crystal, symmetry, method, shear modulus [GPa], Young's modulus [GPa], Poisson ratio, density [g/cm³], hydrostatic bulk modulus [GPa], universal anisotropy index
Zr4AlAs, P4/mcc, r2SCAN, 76.6, 189, 0.23, 6.36, 117, 0.29
intermetallic MnPdCuAu, I-4m2, r2SCAN, 56.1, 150, 0.34, 12, 151, 0.72
CsUP3O11, P21/c, r2SCAN, 18.5, 48.1, 0.30, 4.22, 38.0, 1.5
Ca2CuSi, P21/m, r2SCAN, 26.7, 66.2, 0.24, 2.95, 40.9, 0.91
La2Mg3Zn3Ge3, P-62m, r2SCAN, 59.9, 141, 0.17, 5.57, 71.7, 0.02
Mg2CrN3 (magnesium chromium nitride), Cmc21, r2SCAN, 40.8, 108, 0.32, 3.38, 59.0, 13
intermetallic La5Pd, Cmmm, r2SCAN, 14.4, 37.0, 0.29, 6.63, 29.0, 0.48
Zr4MoIn3, P4/mmm, r2SCAN, 34.6, 93.5, 0.35, 7.80, 104, 1.4
Bi3TeS2, P-3m1, r2SCAN+rVV10, 17.8, 45.3, 0.27, 7.54, 28.2, 2.4
intermetallic Hf3Pt5, P4/mmm, r2SCAN, 71.4, 192, 0.34, 18, 204, 1.0
Ag2Te2S5, Ima2, r2SCAN+rVV10, 9.3, 25.3, 0.36, 4.73, 26.9, 2.4
Lu4Zr3O12, P-1, r2SCAN, 81.7, 212, 0.30, 8.00, 174, 0.43
Ca3Pd2Ag, Cmmm, r2SCAN, 24.6, 64.1, 0.30, 5.39, 53.9, 0.03
intermetallic LiAg2Al, Fm-3m, r2SCAN, 36.7, 95.9, 0.31, 6.68, 82.3, 2.2
Ba3NiRu2O9 (barium nickel ruthenium oxide), P-3m1, r2SCAN+U, 84.3, 213, 0.27, 6.97, 152, 0.13
intermetallic Pd6AuIn, C2/m, r2SCAN, 48.1, 132, 0.37, 12.5, 169, 1.2